Calculated properties

We ran DFT-PBEsol on VSi2O6(001) surface in C2/c, monoclinic (film thickness 7.5 Å) and found that its DOS within ~0.2 eV of EF is 0.320 states/eV per atom, its spin polarization around the Fermi energy is 99.59 % and its maximum local spin moment is 1.576 μB. When Sc3Rh(010) surface in Pnma, orthorhombic (film thickness 12.6 Å) is calculated with optPBE-vdW, the DOS within ~0.2 eV of EF is 1.347 states/eV per atom. When TiRu3Al2 in P4/mmm, tetragonal is calculated with hybrid DFT (HSE06), the DOS within ~0.2 eV of EF is 0.429 states/eV per atom. When ScAuAg(100) surface in P4/nmm, tetragonal (film thickness 7.0 Å) is calculated with mTASK, the DOS within ~0.2 eV of EF is 0.425 states/eV per atom. When GeSiC(100) surface in I-4m2, tetragonal (film thickness 10.0 Å) is calculated with hybrid DFT (HSE06), the DOS within ~0.2 eV of EF is 0.145 states/eV per atom. We ran HISS+SOC on La4RuIr(100) surface in Cmmm, orthorhombic (film thickness 4.7 Å) (remark: doubtful) and found that its DOS within ~0.2 eV of EF is 0.896 states/eV per atom. When a (100)-oriented film of Ti2MoAl3 (~8 Å thick, indexed on the ordered crystal's axes, outermost Al replaced by Ga) is calculated with DFT (LDA), the DOS within ~0.2 eV of EF is 0.567 states/eV per atom. When CaNiIn2(001) surface in Cmcm, orthorhombic (film thickness 7.5 Å) is calculated with AM05 (remark: doubtful), the DOS within ~0.2 eV of EF is 0.633 states/eV per atom. We ran DFT (r2SCAN) on a (110)-oriented film of Fe2Ge (roughly 11 Å in thickness, outermost Fe sites occupied by Co) and found that its DOS within ~0.2 eV of EF is 0.596 states/eV per atom, its spin polarization around the Fermi energy is -49.32 % and its maximum local spin moment is 2.678 μB. When a (100) film of MoAlSb (about 9 Å thick, with In for the outermost Al) is calculated with DFT (r2SCAN), the DOS within ~0.2 eV of EF is 0.634 states/eV per atom. When Au2Ag3In2 in C2/m, monoclinic is calculated with hybrid DFT (HSE06), the DOS within ~0.2 eV of EF is 0.234 states/eV per atom. When Hf2GaN(11-20) surface in R-3m, rhombohedral (film thickness 7.9 Å) is calculated with BLYP, the DOS within ~0.2 eV of EF is 0.524 states/eV per atom. When a (110) film of CuAl5 (about 9 Å thick ({111} on the underlying cubic axes), with Mg for the outermost Al) is calculated with DFT (r2SCAN), the DOS within ~0.2 eV of EF is 0.406 states/eV per atom. When a (110)-oriented film of La5AgZn4 (thickness ≈ 8 Å) is calculated with SOGGA, the DOS within ~0.2 eV of EF is 0.978 states/eV per atom. When a (111)-oriented film of Pt (roughly 9 Å in thickness, outermost Pt sites occupied by Pd) is calculated with hybrid DFT (HSE06), the DOS within ~0.2 eV of EF is 1.369 states/eV per atom. When BaO4 in C2/c, monoclinic is calculated with mBEEF, the DOS within ~0.2 eV of EF is 1.181 states/eV per atom.